Task: estimate the HSE06 result for P replacing Hf in m-HfO$_2$ (charge +1, P relaxed off the site).
Answer: on-site spring constant k$_{min}$ of phosphorus in the most compliant direction 45.2 eV/Å², P self-force constant in the principal direction of intermediate stiffness 59.2 eV/Å² and P self-force constant along the stiffest principal axis 69.4 eV/Å²